Calculations on Cu2SiO3 (space group Cmc21) (temperature: 300) with Boltzmann equation in the hybrid HSE06 (remark: relaxed again to a b axis 6% longer than its try's) yield an average lattice thermal conductivity at room temperature from the Boltzmann transport equation (HSE06) of 3.56 W/m·K, a HSE06 Boltzmann-transport lattice thermal conductivity κl along the poorest-conducting direction at room temperature of 2.57 W/m·K, a κph anisotropy ratio (max/min, 300 K, HSE06-BTE) of 1.88, an average phonon linewidth-to-frequency ratio at room temperature from the Boltzmann transport equation with HSE06 of 2.82 % and a fractional contribution of the wave-like channel to κph at room temperature (BTE, HSE06 force constants) of 9.88 %.

With Boltzmann equation in the hybrid HSE06, we obtain for In5PbSb3Te (space group P1) (temperature: 300) (remark: without scattering by electrons; metallic, and in good metals electrons carry most of the heat; the lattice part leaves out scattering by electrons, so may be too high) an average lattice thermal conductivity at room temperature from the Boltzmann transport equation (HSE06) of 3.67 W/m·K, a HSE06 Boltzmann-transport lattice thermal conductivity κl along the poorest-conducting direction at room temperature of 3.61 W/m·K and a κph anisotropy ratio (max/min, 300 K, HSE06-BTE) of 1.05.

Calculations on SnP2S6 (space group R3) (temperature: 300) with Boltzmann equation in the hybrid HSE06+D3 yield an average lattice thermal conductivity at room temperature from the Boltzmann transport equation (HSE06) of 5.51 W/m·K, a HSE06 Boltzmann-transport lattice thermal conductivity κl along the poorest-conducting direction at room temperature of 1.75 W/m·K, a κph anisotropy ratio (max/min, 300 K, HSE06-BTE) of 4.24, an average phonon linewidth-to-frequency ratio at room temperature from the Boltzmann transport equation with HSE06 of 1.05 % and a fractional contribution of the wave-like channel to κph at room temperature (BTE, HSE06 force constants) of 1.26 %.

With Boltzmann equation in the hybrid HSE06, we obtain for In2GeSe (space group I-42d) (temperature: 300) an average lattice thermal conductivity at room temperature from the Boltzmann transport equation (HSE06) of 5.76 W/m·K, a HSE06 Boltzmann-transport lattice thermal conductivity κl along the poorest-conducting direction at room temperature of 5.55 W/m·K, a κph anisotropy ratio (max/min, 300 K, HSE06-BTE) of 1.06, an average phonon linewidth-to-frequency ratio at room temperature from the Boltzmann transport equation with HSE06 of 1.50 % and a fractional contribution of the wave-like channel to κph at room temperature (BTE, HSE06 force constants) of 2.00 %.